Calculated properties

- [TaO(C2O4)(OH)3]²⁻ dianion in the aqueous phase, distorted octahedral, singlet, ligand bound by 2 carboxyl O; ligand, in any protonation state: oxalate: ωB97M-V/SMD//B3LYP-D4 with no outer waters intrinsic atomic orbital charge on Ta 1.88 e, intrinsic atomic orbital charge on the oxalate ligand -1.52 e, mean intrinsic atomic orbital charge per hydroxide ligand -0.50 e, intrinsic atomic orbital charge on the oxo ligand -0.87 e, intrinsic atomic orbital charge on the most positive H 0.397 e